Calculated properties

## Hf2TiN3 (P-3m1)
DFT-PBE results
D(E) averaged from about 0.2 eV below to about 0.2 eV above EF: 0.339 states/eV per atom

## tistarite (Ti2O3)
PBE+rVV10L results
remark: doubtful
D(E) averaged from about 0.4 eV below to about 0.4 eV above EF: 0.498 states/eV per atom